First-principles data

formula & symmetry & system & theory & result \\
\hline
Ho₂Co₂SnC(001) & Immm & - & r²SCAN & DFT-r2SCAN adsorption energy of atomic hydrogen -1.11 eV; r2SCAN E_ad(CO) -1.98 eV; E_ads(H) − E_ads(CO) (r²SCAN) 0.87 eV \\
δ′-dititanium nitride & - & - & RPBE & adsorption energy of atomic nitrogen at the GGA-RPBE level -3.43 eV \\
Mg2HgSe3 & Cc & Ag on Hg's site & the study of a defect (r²SCAN+rVV10, against HSE06's band edges, with one trapped carrier's self-interaction removed) & defect formation energy at mid-gap under the most favorable growth conditions 0.56 eV \\
Al₂GeTe & I4̄2d & - & HSE06 with spin-orbit coupling where it matters, averaged at 300 K, over all directions & direction-averaged hole mass from HSE06 0.44 m_0 \\